Calculated properties

When Pd2AuZn2 [#127] is calculated with r2SCAN, the nearest neighbours (Pd–Zn) is 2.54 Å and the nearest neighbours (Au–Zn) is 2.77 Å.